In2GaSbP2 (space group C2/m) was studied in PET-OMat-S (machine-learned potential) (remark: doubtful), where its energy of mixing from In2GaSb3 and In2GaP3 in the C2/m structure equals 13.97 meV/atom.